| Crystal | Space group | Case | Functional | Remark | Result |
|---|---|---|---|---|---|
| bilayer of MoSSe (Se-Mo-S from the bottom) on MoSSe (S-Mo-Se from the bottom) in AbA AcA stacking | - | sites lettered from the bottom, anions in capitals | rev-vdW-DF2 | not checked against measurements; sensitive to the choice of valence shells | ΔE_tot w.r.t. AbA BaB stacking 71.52 meV per unit cell; d_int (distance between the layers' facing atomic planes) 3.762 Å |
| Cu (111), bare | - | reaction HfCp(NMe2)3 → C11H22HfN3* + H* (by C-H scission; HfCp(NMe2)3 = (cyclopentadienyl)tris(dimethylamido)hafnium) at a full inhibitor layer of 1,2,4-triazole (bound by triazole → C2H2N3* + ½ H2; 5.4 per nm²), 1.48 nm² cell | r2SCAN+rVV10 | not checked against measurements; an unconfirmed saddle; the inhibitors move aside, over an unknown barrier | energy of the transition state with respect to the separated reactants -0.01 eV; activation energy from the adsorbed state 1.31 eV; ETS(inhibited) − ETS(uninhibited), each at its best site 0.64 eV |
| the gas-phase dissociative electron attachment e⁻ + Sn(NH2)2 → Sn(NH2)⁻ + NH2 | - | - | PBE0-D3(BJ)//ωB97X-D3(BJ) | not checked against measurements | thermochemical threshold at 0 K 2.50 eV |
| zinc-blende InAs | F-43m | vacancy on As's site, charge +1 | HSE06 (partly with r2SCAN force constants) + T-matrix | not checked against measurements; the defect's scattering is probably a little low; a weak resonance can come from the cell's size; a lower structure may have been missed; this charge state may not be the stable one | resonant frequency of phonon–defect scattering 2.5 THz |
| amorphous SiO2 with a surface OH density of 4.1 nm⁻² | - | band of the Hf-N stretch of N bonded to two C and Hf (mixed with the rock of CH3 bonded to C; 2 modes per cell) at the reacting site after the step O-H* + O-Hf(NEtMe)3* → (O)2Hf(NEtMe)2* + HNEtMe (earlier: Hf(NEtMe)4 binds at O-H and loses NEtMe as HNEtMe), 1.5 nm² cell | r2SCAN+rVV10 | not checked against measurements; one small patch, and a learned potential made the glass; the product may have lower forms | IR intensity per cell from the dynamic dipole normal to the surface 11 km/mol |
| an O vacancy near the interface of SiO2 on Si(001) (model 2) | - | 5.0 Å into the amorphous SiO2 from interface 1, total charge +1, reaction: Si-H-Si → Si-Si + H on a nearby anion | r2SCAN + transition-state theory with a kT/h prefactor | one path at one site in one model; not checked against measurements | decadic logarithm of the forward rate constant in 1/s, corrected for zero-point energy, at 125 °C -17.2; decadic logarithm of the forward rate constant in 1/s, corrected for zero-point energy, at 400 °C -4.7 |
| β-Ga2O3 (C2/m) with Zr on 8.33% of the Ga sites (3.2×10²¹ cm⁻³) | - | periodic array of neutral dopants, site beside 6 O, at the undoped r2SCAN lattice, no spin-orbit coupling | LAK on r2SCAN geometries | not checked against measurements | rigid-band Fermi level above the CBM of the pristine host at the same electron density 1.880 eV; rigid-band density of states at the Fermi level of the undoped host at the same electron concentration 3.6e+21 per eV per cm³ |
| Si(110) with a full layer of H, one on each top Si atom | - | etch step I(g) → I (on its neighbour Si), with the surface's Si-Si parted (the first reaction of I• near the Si-Si chain bond of (*Si)(*SiH)2SiI), 1.25 nm² cell | HSE06-D3(BJ)//r2SCAN+rVV10 with a ωB97M-V cluster correction | not checked against measurements; without the halogen atom's spin-orbit coupling | adsorption energy before reaction (negative if bound) -0.27 eV; reaction energy referenced to the separated reactants -0.25 eV |
| IrF(ads) → Ir(ads) + F(ads) on B-covered Ir(211) (16.4 B atoms/nm²) | - | 1.09 nm² cell | rev-vdW-DF2 | this method missed its lab check on clean surfaces' barriers; the surface itself rearranges; an adsorbed state may be short-lived; the saddle has no imaginary mode on a rigid slab | activation energy of the reverse reaction from the separately adsorbed products 1.69 eV |
| Cl_O defect in a-In-Ga-Zn-O with a cation ratio of In:Ga:Zn = 3:1:1 | - | at an O site originally bonded to In at 2.10 Å, In at 2.18 Å, In at 2.23 Å, In at 2.40 Å, Fermi level at the conduction band minimum, against ½Cl2 and ½O2 | HISS | a learned potential made the glass; not checked against measurements; one site in one model | formation energy at charge +1 1.64 eV |
| (Al, Cl) co-doped anatase TiO2 (1 Al_Ti + 1 Cl_O in 16 f.u.) | - | lowest arrangement found, stress-free, space group P1 | HSE06 on r2SCAN+rVV10 geometries | not checked against measurements | calculated E_gap 3.66 eV |
| Cu(111) (bare) vs. AlN(0001) (top Al atoms: 75% NH2, 25% NH3) | - | initial uptake of HfI4 with no inhibitor, precursor at 10 Pa | transition-state theory on r2SCAN+rVV10 (no better than guessing on published processes) | this method missed its lab check on sticking probabilities; first steps on ideal surfaces, not a film's selectivity; this approach missed its lab check on selectivity; uptake on Cu(111) may be too high | log10 of the uptake selectivity for Cu(111) over AlN (ratio of rates) at 150 °C 0.0; log10 of the uptake selectivity for Cu(111) over AlN (ratio of rates) at 250 °C 0.0; log10 of the uptake selectivity for Cu(111) over AlN (ratio of rates) at 350 °C 0.0 |